Calculated properties

Q: What does PET-OMAD-S (machine-learned potential) give for a neutral Zn-on-Na antisite (Zn_{Na}) in NaZnSb in P4/nmm (under -1.5% of biaxial strain in the (001) plane, 24-atom cell, from the pure elements)?
A: The formation enthalpy is 1.65 eV.

Q: What does GGA-PBEsol give for a neutral Al monovacancy (V_{Al}) (site 2 of 4) in AgAl7 in R-3m (32-atom cell, Ag-rich)?
A: The formation enthalpy is 0.85 eV.

Q: What does HSE06 give for a neutral interstitial Li atom (Li_{i}) in In2Ga3As4Sb in I-4m2 (30-atom cell, from the pure elements) (remark: doubtful: it includes the strain energy of another functional's geometry)?
A: The formation enthalpy is 0.27 eV.

Q: What does HSE06 give for a neutral O vacancy (2-fold site) in BaCa2As2O8 in R-3 (26-atom cell, from the pure elements) (remark: doubtful: it includes the strain energy of another functional's geometry)?
A: The formation enthalpy is 2.67 eV.

Q: What does r²SCAN give for a neutral Si monovacancy (V_{Si}) (site 2 of 5) in Sn2Si5 in C2/m (42-atom cell, Sn-rich) (remark: doubtful)?
A: The formation enthalpy is 1.90 eV.

Q: What does SOGGA11 give for a neutral P monovacancy (V_{P}) (site 2 of 2) in InGa4P3As2 in I-4m2 (30-atom cell, from the pure elements) (remark: doubtful: it includes the strain energy of another functional's geometry)?
A: The formation enthalpy is 3.11 eV.

Task: estimate the LDA result for a neutral Cd monovacancy (V_{Cd}) (site 2 of 4) in MgCd2S3 in Cm (36-atom cell, from the pure elements) (remark: doubtful: it includes the strain energy of another functional's geometry).
Answer: formation enthalpy 4.49 eV

Q: What does MACE-MPA-0 (machine-learned potential) give for a neutral O vacancy (site 3 of 4) in BaThP2O8 in C2/c (48-atom cell, from the pure elements)?
A: The formation enthalpy is 4.92 eV.

Task: estimate the HSE06 result for a neutral Al-on-Ge antisite (Al_{Ge}) in Al5Ge in Cmmm (36-atom cell, Ge-rich) (remark: doubtful: it includes the strain energy of another functional's geometry).
Answer: formation enthalpy -0.63 eV

Q: What does r²SCAN give for a neutral N monovacancy (V_{N}) (next to 3 Al and 1 Nb) in Nb3AlC2N2 in P3m1 (32-atom cell, from the pure elements)?
A: The formation enthalpy is 4.07 eV.

Task: estimate the r²SCAN result for a neutral C interstitial in V15Rh in Pm-3m (32-atom cell, V-rich).
Answer: formation enthalpy -0.90 eV

Q: What does LDA give for a neutral Se monovacancy (V_{Se}) (site 3 of 3) in Pb4SSe3 in P2_1/m (32-atom cell, from the pure elements) (remark: doubtful: it includes the strain energy of another functional's geometry)?
A: The formation enthalpy is 2.34 eV.